First-principles data

BP atop S-W-Se (bottom to top) WSSe, AbA Ca stacking, stacking listed bottom to top, anions in uppercase, layers strained to a common in-plane lattice constant
functional: DFT-LDA
remark: not checked against measurements
energy relative to AbA Bc stacking: 52.49 meV per unit cell
interlayer spacing between the facing atomic planes: 3.650 Å
electrostatic potential step (vacuum above minus below): 816.7 mV
interlayer breathing mode of rigid layers: 44.5 cm-1